HSE06 run on alpha-Al2O3, V_{Al}, charge +1, spin 1, about C1 symmetry, nucleus: Al with 6 O at 1.84 to 1.96 Å, 1.91 Å from the atom with the most spin (remark: the state is in doubt; the isotropic part lacks core polarization) finished: smallest-magnitude principal value of the ²⁷Al hyperfine tensor = -8.23 MHz, intermediate-magnitude principal value of the ²⁷Al hyperfine tensor = -10.3 MHz, largest-magnitude principal value of the ²⁷Al hyperfine tensor = -10.4 MHz
HSE06 run on wurtzite AlN [P63mc], vacancy of N, charge -2, spin 1/2, about Cs symmetry, nucleus: Al with 3 N at 2.02 to 2.04 Å, with the most spin (remark: the isotropic part lacks core polarization) finished: smallest-magnitude principal value of the ²⁷Al hyperfine tensor = -4.24 MHz, intermediate-magnitude principal value of the ²⁷Al hyperfine tensor = 22.7 MHz, largest-magnitude principal value of the ²⁷Al hyperfine tensor = -35.7 MHz